{"formula": "clean Si(001)-(2×1) surface", "case": "band of the Si-H stretch of SiH bonded to two Cl and Ge (one mode per cell) at the reacting site after the step SiH2Cl2(g) → SiHCl2* + H* (at neighbouring atoms of two dimers in one row (bare Ge and bare Ge)), cell covering 2.4 square nanometres", "xc": "PBEsol", "remark": "not checked against measurements; the product may have lower forms", "infrared intensity I⊥ (per cell, field perpendicular to the surface plane) [km/mol]": 9.6}
{"formula": "α-cristobalite SiO2(101) with 4.9 single silanols per nm²", "case": "band of the antisymmetric C-H stretch of CH3 bonded to Si (6 modes per cell) at the reacting site before the step O-SiMe3* + SiH2(NEt2)2 → O-SiH2(NEt2)* + SiMe3(NEt2) (earlier: SiMe3(NMe2) binds at O-H and loses NMe2 as HNMe2), 1.6 nm² cell", "xc": "PBEsol", "remark": "not checked against measurements; rough, from few k-points", "integrated IR absorption intensity per cell, summed over both in-plane polarisations [km/mol]": 15}
{"formula": "InGaZnO4 (amorphous, surface OH: 6.9 nm⁻²)", "case": "band of the Ga-O stretch of OH bonded to Ga (the higher in wavenumber of 2 such; one mode per cell) at the reacting site before the step O-H* + Si(OEt)4 → O-Si(OEt)3* + EtOH, cell covering 1.2 square nanometres", "xc": "PBEsol", "remark": "not checked against measurements; one small patch, and a learned potential made the glass; rough, from few k-points", "integrated IR absorption intensity per cell, summed over both in-plane polarisations [km/mol]": 79}
{"formula": "hydroxylated (-111) surface of monoclinic HfO2 with 2.3 terminal OH/nm² and 2.3 bridging OH/nm²", "case": "band of the antisymmetric stretch of H bonded to Hf and Si (mixed with the symmetric stretch of H bonded to Hf and Si; the higher in wavenumber of 2 such; one mode per cell) at the reacting site after the step O-H* + SiH3(NSi2H6) → O-SiH3* + disilazane, cell covering 1.3 square nanometres", "xc": "rev-vdW-DF2", "remark": "not checked against measurements; the product may have lower forms", "infrared intensity I⊥ (per cell, field perpendicular to the surface plane) [km/mol]": 39}
{"formula": "β-Si3N4(0001) surface terminated with 6.0 NH2 and 6.0 NH per nm²", "case": "band of the wag of NH2 bonded to Hf and Si (mixed with the Si-N stretch of NH2 bonded to Hf and Si; the 2nd highest in wavenumber of 3 such; one mode per cell) at the reacting site after the step N-HfCl3* + N2H4 → N-HfCl2(NHNH2)* + HCl (earlier: HfCl4 binds at N-H and loses Cl as HCl), cell covering 1.5 square nanometres", "xc": "PBEsol", "remark": "not checked against measurements; the product may have lower forms; rough, from few k-points", "integrated IR absorption intensity per cell, summed over both in-plane polarisations [km/mol]": 160}